Simulation summary

At the DFT (r2SCAN) level, sodium permanganate (NaMnO$_{4}$) (Imma, orthorhombic) shows a ΔH$_{f}$ of -1.5 eV per atom.

At the DFT (r2SCAN) level, TlBF4 (F-43m) shows a ΔH$_{f}$ of -2.7 eV per atom.

At the DFT (r2SCAN) level, BaLaHg4 (P6/mmm) shows a ΔH$_{f}$ of -0.6 eV per atom.

According to DFT-PBE, B$_{3}$O$_{4}$Cl (Fdd2, orthorhombic) has a ΔH$_{f}$ of -2.1 eV per atom.

According to DFT-PBE, MgNiMnF$_{6}$ (Cm, monoclinic) has a ΔH$_{f}$ of -2.5 eV per atom.

According to DFT (r2SCAN), Li$_{2}$SrThO$_{4}$ (Pmc2$_{1}$, orthorhombic) has a ΔH$_{f}$ of -3.0 eV per atom.

At the DFT-PBE level, Pr4Be3Si3B6 (Amm2) shows a ΔH$_{f}$ of -0.5 eV per atom.

At the r²SCAN+U level, K$_{2}$Mn$_{2}$V$_{9}$O$_{17}$ (P1, triclinic) shows a ΔH$_{f}$ of -2.4 eV per atom.

At the DFT (r2SCAN) level, SmMnCoSi$_{2}$ (I$\bar{4}$m2, tetragonal) shows a ΔH$_{f}$ of -0.7 eV per atom.

According to DFT-PBE, YMoC$_{2}$ (Pnma, orthorhombic) has a ΔH$_{f}$ of -0.3 eV per atom.

According to DFT (r2SCAN), Ni$_{20}$Be$_{3}$B$_{6}$ (Fm$\bar{3}$m, cubic) has a ΔH$_{f}$ of -0.3 eV per atom.

According to DFT (r2SCAN), Ac$_{2}$MgSb$_{4}$ (P$\bar{4}$m2, tetragonal) has a ΔH$_{f}$ of -1.0 eV per atom.